{"compound": "Ni in place of one Si atom 2.3 Å below the Mo/Si-terminated tetragonal MoSi2(110) surface", "method": "rev-vdW-DF2", "Δz of Ni from the topmost clean-surface atoms (positive outward) [Å]": -2.23, "distance of Ni from the ideal lattice position [Å]": 0.08, "Ni–Si nearest-neighbour distance [Å]": 2.35, "Ni–Mo nearest-neighbour distance [Å]": 2.61, "Bader charge of the nickel atom [e]": -0.34, "largest atomic displacement in the host lattice [Å]": 0.23}